With WC, we obtain for W substituting for Nb in LiSc2NbO6 in R3 (1 in 4) (remark: doubtful: differences from other cells or methods may come from unequal k-meshes, smearings or other settings) a largest local spin magnetic moment μ$_{spin}$ of 0.494 μ_B.
Calculations on ordered Cd$_{4.5}$Zn$_{6.5}$AlO$_{12}$ in P3 (two widely spaced dopants) with PBEsol+U yield a largest local spin magnetic moment μ$_{spin}$ of 0.000 μ_B.
With SOGGA11, we obtain for Pd4CeCa3 in #123 a largest local spin magnetic moment μ$_{spin}$ of 0.218 μ_B.
Calculations on CuFeBr2I2 in C2 with GGA-PBEsol (remark: not the ground state) yield a largest local spin magnetic moment μ$_{spin}$ of 3.513 μ_B.